Calculated properties

Task: estimate the HSE06+D3 result for CaMgBiBr [R-3m].
Answer: softest optical mode frequency at q = 0 (negative if unstable) 39.12 cm^-1